With r2SCAN+rVV10, we obtain for CaHBr in P4/nmm (remark: without LO-TO splitting) a highest Γ-point phonon frequency of 1042 cm⁻¹. Calculations on orthorhombic ScAsS3 in Pnma, No. 62 with r2SCAN+rVV10 (remark: without LO-TO splitting) yield a highest Γ-point phonon frequency of 388 cm⁻¹. With DFT-r2SCAN, we obtain for cubic Co2VSi in Fm-3m, No. 225 (remark: without LO-TO splitting) a highest Γ-point phonon frequency of 329 cm⁻¹. With DFT-r2SCAN, we obtain for triclinic DyCoSn2 in P-1, No. 2 (remark: without LO-TO splitting) a highest Γ-point phonon frequency of 261 cm⁻¹. With DFT-r2SCAN, we obtain for monoclinic Cu2MgSiSeS3 in Cm, No. 8 (remark: without LO-TO splitting) a highest Γ-point phonon frequency of 494 cm⁻¹. With r2SCAN+rVV10, we obtain for pharmacolite (CaHAsO4·2H2O) (remark: without LO-TO splitting) a highest Γ-point phonon frequency of 3576 cm⁻¹. With DFT-r2SCAN, we obtain for monoclinic SbO2F in C2/c, No. 15 (remark: without LO-TO splitting) a highest Γ-point phonon frequency of 860 cm⁻¹. Calculations on A15 Zr3Sn with DFT-r2SCAN (remark: without LO-TO splitting) yield a highest Γ-point phonon frequency of 240 cm⁻¹.